crystal	system	method	remark	result
the reaction Al(CH3CH(CH2)CH3)Cl* → Al(CH3CH(CH2)CH3)* + Cl* on Al-terminated θ-CuAl2(001)	-	harmonic transition-state theory on r2SCAN+rVV10//rev-vdW-DF2	the same calculation in rev-vdW-DF2 missed its lab check on barriers	200 °C forward rate constant, log10(k/s⁻¹) 8.4; 300 °C forward rate constant, log10(k/s⁻¹) 9.2; 400 °C forward rate constant, log10(k/s⁻¹) 9.8; log10 of the site-normalized backward rate constant in s⁻¹ at unit coverages, 300 °C 10.6
GaF3(01-12) with one added GaF3 unit	added Ga atom (originally bonded to 6 F), 2.01 nm² cell	r2SCAN+rVV10	-	Bader charge of the Ga atom 2.18 e; length of the shortest bond between Ga and a surface atom 1.91 Å
the reaction Ta(HN(CH3)2)(N(CH3)2)4N* → Ta(N(CH3)2)4N* + HN(CH3)2* on N-terminated ε-TaN(10-11)	-	harmonic transition-state theory on optB88-vdW//rev-vdW-DF2	the same calculation in rev-vdW-DF2 missed its lab check on barriers	200 °C forward rate constant, log10(k/s⁻¹) 9.7; 300 °C forward rate constant, log10(k/s⁻¹) 10.1; 400 °C forward rate constant, log10(k/s⁻¹) 10.4; log10 of the site-normalized backward rate constant in s⁻¹ at unit coverages, 300 °C -14.4
cadmium-doped ZnO, hexagonal BN-like polymorph with planarity enforced, 50% cation-site doping	cell and ions relaxed to zero stress, single Zn24Cd24O48 SQS cell	DFT (LDA)	not checked against measurements	total energy relative to the wurtzite structure 71.3 meV per formula unit
Pca2₁ ZrO2 with 6.25% Nd on cation sites, compensated by vacancies on 1.56% of O sites	(111) growth plane, 0% biaxial strain, disorder represented by a single quasi-random Zr30Nd2O63 supercell	r2SCAN+rVV10	not checked against measurements	cell parameter a 5.290 Å; b-axis lattice parameter 5.085 Å; lattice constant c 5.127 Å
α-cristobalite SiO2 (101) with silanol number αOH = 4.9 nm⁻² (single silanols)	O atom (in HHfI2O; bonded to H and Hf; accepting an H bond from O) of the adsorbed product of the step O-HfI3* + H2O → O-HfI2(OH)* + HI (earlier: HfI4 binds at O-H and loses I as HI), θ = 0.61 nm⁻²	r2SCAN+rVV10	the product may have lower forms	oxygen–hydrogen bond length 0.96 Å; oxygen–hafnium bond length 1.97 Å; acceptor···H separation in the H bond accepted from O–H 1.83 Å; height h above the top non-H atom of the adsorbate-free slab 1.5 Å
product complex of the gas-phase protolysis Rh(cod)Cp + N2H4 → Rh(NH2NH)(cod) + CpH	singlet; cod: 1,5-cyclooctadiene	ωB97M-V//ωB97X-D3(BJ)	not checked against measurements	298 K enthalpy referenced to the isolated reactants 90.6 kJ/mol
fragmentation of gaseous SO⁺ to S⁺ and neutral O	-	ωB97M-V//ωB97X-D3(BJ)	not checked against measurements	energy change on dissociation at 0 K 5.49 eV
an isolated pair of neutral As and Pt atoms	lowest electronic state found, relative to the separate atoms	scalar-relativistic MP2	not checked against measurements	E_int at R = 0.5 Å 3061.9 eV; E_int at R = 0.6 Å 1600.2 eV; E_int at R = 0.7 Å 895.6 eV; E_int at R = 0.8 Å 533.2 eV; E_int at R = 0.9 Å 328.8 eV; E_int at R = 1 Å 205.3 eV
amorphous indium gallium zinc oxide with an atomic ratio of In:Ga:Zn = 2:1:1	O atom (neighbours Ga at 1.80 Å (which has 4 O), Ga at 1.81 Å (4 O), In at 2.60 Å (6 O)), defect-free, melt-quenched sample 2, broadened by 1 eV, energy scale aligned to the experimental peak of ZnO	r2SCAN with a full core hole	such values missed their lab check; a learned potential made the glass	X-ray absorption onset E_onset at the O K edge (0.25 Mb criterion) 532.03 eV; center of mass of the O K-edge XAS spectrum between 528 and 548 eV 538.80 eV; O K-edge NEXAFS peak position (1st of 3) 535.4 eV; energy of the 2nd of 3 maxima in the oxygen K-edge X-ray absorption spectrum 538.0 eV; photon energy at the 3rd of 3 O K-edge absorption maxima 545.2 eV
amorphous In-Ga-Zn oxide (In:Ga:Zn = 1:3:6)	Zn atom (neighbours O at 1.90, 1.92, 1.94 and 2.02 Å; nearest metal Zn at 3.04 Å; 2.38 Å from the defect) at an O vacancy (charge +1; the missing O was bonded to 1 Ga and 3 Zn; nearest metals Zn at 1.8 Å, Ga at 1.8 Å, Zn at 2.4 Å, Zn at 2.7 Å and Zn at 3.3 Å)	HSE06 on r2SCAN geometries	not checked against measurements; a learned potential made the glass; the isotropic part lacks core polarization; this form is never the stable one in HSE06	a_iso(⁶⁷Zn) -6.2 MHz; smallest-magnitude principal value of the ⁶⁷Zn hyperfine tensor -4.7 MHz; principal value of A(⁶⁷Zn) with the second-largest magnitude -6.3 MHz; largest-magnitude ⁶⁷Zn A-tensor principal component -7.6 MHz
GaN (P63mc) with Ge on 6.25% of the N sites (2.7×10²¹ cm⁻³)	periodic array of neutral dopants, at the undoped r2SCAN lattice, no spin-orbit coupling	HSE06 on r2SCAN geometries	not checked against measurements; the valence band edge is ill-defined	calculated mean energy of the third-lowest minority-spin impurity band in the gap (above the valence band edge) 2.25 eV; calculated bottom of the third-lowest minority-spin impurity band in the gap (above the valence band edge) 1.34 eV; calculated top of the third-lowest minority-spin impurity band in the gap (above the valence band edge) 2.94 eV; filling of the third-lowest minority-spin impurity band in the gap 22 %; share on Ge of the third-lowest minority-spin impurity band in the gap 34 %; share on Ge's neighbors of the third-lowest minority-spin impurity band in the gap 30 %